First-principles data

Within rev-vdW-DF2, a nanosheet of MoSeTe (P6_3mc) (thickness of 2 layers) is found to have a calculated E_g of 0.7 eV.
Within r²SCAN, neutral Ga on the Cu site (GaCu) (site 1 of 2) in Cu6GaSn (P-6m2) (cell size N_atoms = 24) is found to have an avg. 1NN radial relaxation around the defect (+ outward, − inward) of 0.036 Å and a largest atomic shift in the host crystal of 0.095 Å.
Within PBE+D3, the AlNO4(100) surface (I-4) (t_film = 4.6 Å) is found to have a surface energy of -0.7 J/m2.
Within PET-OMAD-S (machine-learned potential), ordered In0.75Ga0.25Sb (P-43m) is found to have an atomic volume of 33 Å³/atom.
Within PET-OMat-S+D3(BJ) (machine-learned potential), Hf2ZrPtS8 (P-1) is found to have a G_Hill of 29.46 GPa, a VRH-averaged elastic modulus E of 72.96 GPa, a highest Γ-point phonon frequency of the simulation cell of 349.0 1/cm and a ν (Hill average) of 0.238.
Ti at the Sc position (Ti_Sc) in ScVBr6 (P-31m) (1 out of 6) was studied in r²SCAN, where its total spin magnetic moment of the cell equals 13 Bohr magnetons and its largest on-site spin moment equals 2.034 Bohr magnetons.
Within r²SCAN, Cu at the Mg position (CuMg) in Mg2Si (Fm-3m) (1 out of 32) is found to have a calculated maximum bandgap in the neighbourhood of the Fermi energy of 0.428 eV and a calculated HOMO-LUMO gap of 0.000 eV. Experiment gives undoped Mg2Si (antifluorite, Fm-3m) a band gap of 0.77 eV (0 K).
A neutral Na vacancy in NaLiNb2O6 (R3) (40-atom cell) was studied in PBEsol, where its total spin magnetic moment of the cell equals 0.966 Bohr magnetons and its largest on-site spin moment equals 0.067 Bohr magnetons.
Within WC, a sheet of Ta2PdS6 (C2/m) (1 layer) is found to have a vacuum work function of 5.7 eV.
Within PBE, the (100) surface of Si5C (I-4m2) (7.1 Å film, hydrogen-capped) is found to have an E_vac − E_VBM of 4.1 eV.
Within PBE, a neutral In-site vacancy (VIn) (site 1 of 3) in ordered In0.5Al0.5N (P3m1) (cell size N_atoms = 36) (remark: doubtful: the moment doesn't fit the electron count, so bands are partly filled on this k-mesh) is found to have a calculated HOMO-LUMO gap of 0.000 eV.
Within PBE, HfWCN (P3m1) is found to have a mean density of states in a window of roughly ±0.4 eV centred on E_F of 0.372 states/eV per atom.